Crystal; Case; Functional; Remark; Result
disordered RuO2 layer on Ru(0001), with 3.8 OH per nm² (a model of ruthenium's native oxide); reaction O-H* + RuCp2 → O-Ru(C5H5)* + CpH (RuCp2 = bis(cyclopentadienyl)ruthenium), 1.57 nm² cell; r²SCAN+rVV10; one patch of a glass that a learned potential made; "dTS(H–C) of the bond formed in the reaction 1.34 Å; dTS(Ru–O) of the bond formed in the reaction 2.06 Å; dTS(O–H) of the bond cleaved in the reaction 1.26 Å; smallest of the 5 scissile ruthenium–carbon bond distances at the transition state 2.18 Å; longest ruthenium–carbon distance in the transition state among the 5 such bonds broken in the reaction 2.97 Å; lower limit on the imaginary-mode wavenumber at the TS 1231 cm^-1"
bare Cu(111) surface; "reaction C6H9* + H2O → BuCCH + OH* at a full inhibitor layer of 1-hexyne (bound by BuCCH → C6H9* + ½ H2; 6.1 per nm²), 1.48 nm² of surface per supercell"; r²SCAN+rVV10; -; "dTS(H–C) of the bond formed in the reaction 1.25 Å; dTS(O–H) of the bond cleaved in the reaction 1.37 Å; smallest of the 3 scissile carbon–copper bond distances at the transition state 1.97 Å; longest carbon–copper distance in the transition state among the 3 such bonds broken in the reaction 2.12 Å; lower limit on the imaginary-mode wavenumber at the TS 1022 cm^-1; ZPE correction to the transition-state energy, relative to the separated reactants -0.03 eV"
amorphous WO3, OH coverage 4.1 nm⁻² (native WOx model); reaction O-H* + Mo(MeCp)(CO)2(NO) → O-Mo(CO)2(NO)* + MeCpH (Mo(MeCp)(CO)2(NO) = dicarbonyl(methylcyclopentadienyl)(nitrosyl)molybdenum), 1.46 nm² of surface per supercell; r²SCAN+rVV10; one patch of a glass that a learned potential made; "dTS(H–C) of the bond formed in the reaction 1.35 Å; dTS(Mo–O) of the bond formed in the reaction 3.22 Å; dTS(O–H) of the bond cleaved in the reaction 1.34 Å; smallest of the 5 scissile molybdenum–carbon bond distances at the transition state 2.35 Å; longest molybdenum–carbon distance in the transition state among the 5 such bonds broken in the reaction 2.40 Å; lower limit on the imaginary-mode wavenumber at the TS 1084 cm^-1"
amorphous Al2O3 with 7.2 OH per nm², carrying the product of O-H* + MoCp2H2 → O-MoH2(C5H5)* + CpH; reaction MoH2(C5H5)* + H2 → MoH3* + CpH, 1.11 nm² of surface per supercell; r²SCAN+rVV10; "one patch of a glass that a learned potential made; the slab has a lower form"; "dTS(H–C) of the bond formed in the reaction 1.12 Å; dTS(Mo–H) of the bond formed in the reaction 1.81 Å; interatomic H–H distance at the TS for a bond that breaks 2.15 Å; lower limit on the imaginary-mode wavenumber at the TS 236 cm^-1"